1. Pb4SnSe4Te (Cm, no. 8), (010) surface, 8.7 Å thick film: PBEsol electron affinity (EA) 3.8 eV
2. K2MgGeSe4, (100) thin film, ≈12-Å-thick layer with the outermost Se substituted by Te, indices in the ordered crystal's lattice basis: HLE17 electron affinity (EA) 5.0 eV
3. HgZnSSe (P2221), (110) surface, 4.1 Å film: PBEsol electron affinity (EA) 3.9 eV
4. Ca2SiO4 (C2S) (C2/c, no. 15), (001) surface, 8.9 Å thick film: LDA electron affinity (EA) 2.7 eV
5. β-lead(IV) oxide (P42/mnm, no. 136), (110) surface, 10.6 Å thick film: PBEsol electron affinity (EA) 7.2 eV
6. orthorhombic yttrium chromite, (001) surface, 10.4 Å thick film: PBEsol (remark: not the ground state) electron affinity (EA) 3.5 eV
7. Zn3SSeTe (Imm2, no. 44), (100) surface, 6.0 Å thick film: PBEsol electron affinity (EA) 3.8 eV
8. Sn2SSe3 (Pmn21), sheet, 2 layers: r²SCAN+D3(BJ) (remark: doubtful) electron affinity (EA) 5.2 eV
9. La2YCu3O6 (C2/m, no. 12), (110) surface, 3.6 Å thick film: r2SCAN electron affinity (EA) 2.0 eV
10. WMoS2Te2, As_S (next to 1 Mo and 2 W) in a sheet, 1 out of 12: r2SCAN (remark: doubtful) electron affinity (EA) 4.3 eV
11. GeO2 (germanium oxide), (001) thin film, roughly 10 angstroms thick: SOGGA electron affinity (EA) 5.7 eV
12. Mo2SSe2Te, Br_S in a sheet, with 25% bromine: HSE06 (remark: doubtful) electron affinity (EA) 3.7 eV